First-principles data

crystal & space group & case & theory & remark & result & experiment \\
\hline
KNaSr2Cl6 & R3 & -1.6% biaxial strain in the (10-10) plane & PBEsol & doubtful & directionally averaged hole effective mass (harmonic mean) 1.459 m₀ & - \\
α-SnSe & Pnma & strained +4.5% in shear between [100] and [001] & SG4 & - & directionally averaged hole effective mass (harmonic mean) 0.275 m₀ & unstrained SnSe (orthorhombic, distorted NaCl, Pnma): hole mass = 0.15 m_e \\
Ga4Al4TeSe7 & P3m1 & +1.5% biaxial strain in the (0001) plane & r2SCAN+D3(BJ) & - & directionally averaged hole effective mass (harmonic mean) 0.391 m₀; total energy per atom referenced to zero strain 4.076 meV per atom; mean biaxial stress (tension positive) 1.725 GPa & - \\
C$_{20}$H$_8$O$_2$ & P2$_1$/c & - & r2SCAN+D3(BJ)-ATM & doubtful & directionally averaged hole effective mass (harmonic mean) 2.786 m₀ & - \\
C$_{18}$H$_{12}$N$_4$ & P-1 & at a pressure of 0.5 GPa & r2SCAN+D3(BJ) & doubtful & directionally averaged hole effective mass (harmonic mean) 0.691 m₀ & - \\
PbBi2S4 & R-3m & - & r2SCAN & - & directionally averaged hole effective mass (harmonic mean) 0.665 m₀ & - \\
SbAlO$_3$ & R3m & - & LDA & - & directionally averaged hole effective mass (harmonic mean) 1.308 m₀ & - \\
CaZn$_2$O$_3$ & Immm & - & TASK & - & directionally averaged hole effective mass (harmonic mean) 1.173 m₀ & - \\
NaAlS$_2$ & I-42d & - & r2SCAN & - & directionally averaged hole effective mass (harmonic mean) 0.807 m₀ & - \\
B$_7$NP$_6$ & I-4m2 & - & GFN1-xTB (tight binding) & - & directionally averaged hole effective mass (harmonic mean) 0.297 m₀ & - \\
Pb$_3$Cd$_2$S$_5$ & I4/mmm & under biaxial strain of +1.5% in the (100) plane & PBEsol & doubtful: the gap is so narrow that the bands may be inverted & directionally averaged hole effective mass (harmonic mean) 0.216 m₀ & - \\
CoP2O6 & P-31m & - & optPBE-vdW & not the ground state; doubtful & directionally averaged hole effective mass (harmonic mean) 6.419 m₀ & - \\
LuSbO$_3$ & R3m & - & optB88-vdW & doubtful & directionally averaged hole effective mass (harmonic mean) 1.924 m₀ & - \\
Al$_2$MoO$_6$ & P-31m & - & r2SCAN & - & directionally averaged hole effective mass (harmonic mean) 0.792 m₀ & - \\
Ba2CoZnO2S2 & P3m1 & - & v2-sregTM & - & directionally averaged hole effective mass (harmonic mean) 0.743 m₀; largest on-site spin moment 2.457 Bohr magnetons & - \\
KAlSeTe & P222$_1$ & - & PBEsol & - & directionally averaged hole effective mass (harmonic mean) 0.510 m₀; energy relative to the I212121 ordering -5.529 meV per atom & - \\